{"compound": "gaseous S(NEt2)2", "system": "name: bis(diethylamido)sulfur", "method": "ωB97X-D3(BJ)", "Hirshfeld charge of the sulfur atom [e]": 0.09, "least positive Hirshfeld charge on one diethylamido ligand [e]": -0.05, "most positive Hirshfeld charge on one diethylamido ligand [e]": -0.03}